First-principles data

Q: What does harmonic transition-state theory on RPBE//rev-vdW-DF2 give for the reaction Ir(cod)(Cp)* → Ir(cyclo[CCH2CH2CHCHCH2CH2CH])(Cp)* + H* on Ir(211) precovered with 5.5 H per nm² (1.82 nm² cell, cod: 1,5-cyclooctadiene) (remark: an adsorbate's ring lies on the surface, and has nearly left its metal; the barrier may be far too high, as the path may not begin at the reactant's lowest pose; may be too fast, as any rise to the separated fragments isn't counted; the reactant is unbound in this method, so this means little)?
A: The log10 of the forward rate constant in s⁻¹ (200 °C) is 8.3, the log10 of the forward rate constant in s⁻¹ (300 °C) is 9.1 and the log10 of the forward rate constant in s⁻¹ (400 °C) is 9.6.

Q: What does harmonic transition-state theory on optB88-vdW//rev-vdW-DF2 give for the reaction Ru(cymene)(chd)* → Ru(chd)* + cymene* on Ru(10-11) (chd: 1,3-cyclohexadiene, cymene: p-cymene) (remark: the same calculation in rev-vdW-DF2 missed its lab check on barriers; the program warned about an electronic state; the path may rise further; only an estimate, as no saddle converged)?
A: The log10 of the forward rate constant in s⁻¹ (200 °C) is -0.3, the log10 of the forward rate constant in s⁻¹ (300 °C) is 2.0, the log10 of the forward rate constant in s⁻¹ (400 °C) is 3.6 and the log10 of the reaction probability per collision from the gas (300 °C) is -0.1.

Q: What does harmonic transition-state theory on r2SCAN+rVV10//rev-vdW-DF2 give for the reaction CHCHCCHCHCHCC* + O* → CHCHCCCHCHCC* + OH* on Rh(100) (remark: the same calculation in rev-vdW-DF2 missed its lab check on barriers)?
A: The log10 of the forward rate constant in s⁻¹ (200 °C, per site at unit coverages) is -1.7, the log10 of the forward rate constant in s⁻¹ (300 °C, per site at unit coverages) is 0.8, the log10 of the forward rate constant in s⁻¹ (400 °C, per site at unit coverages) is 2.6 and the log10 of the backward rate constant in s⁻¹ (300 °C, per site at unit coverages) is 2.4.